Simulation summary

Calculations on Hf2TiVO8 (#12) with PBEsol+DMFT yield a long-time d-shell moment in the paramagnet (maximum over sites) of 1.008 μ_B and a largest instantaneous d-shell magnetic moment of 1.531 μ_B.
With DFT (PBEsol), we obtain for YGa6As7 (#160) a reciprocal of the direction-averaged inverse hole effective mass of 0.162 m0.
Calculations on Ti2WC2 (P4/mbm) with DFT (PBEsol) yield a DOS within ~0.2 eV of EF of 0.262 states/eV per atom, a G_VRH of 204.4 GPa, a Young's modulus (Voigt–Reuss–Hill average) of 496.8 GPa, an elastic tensor component C11 of 631.8 GPa, an elastic tensor component C12 of 92.90 GPa and an elastic tensor component C13 of 162.1 GPa.
Calculations on Mo (molybdenum) (#139) with CHGNet 0.3.0 (machine-learned potential) (remark: doubtful: the cell is unstable against strain in DFT) yield an elastic tensor component C11 of 279.9 GPa, an elastic tensor component C12 of 162.8 GPa, an elastic tensor component C13 of 185.2 GPa, an elastic tensor component C33 of 251.2 GPa and an elastic tensor component C44 of 44.25 GPa.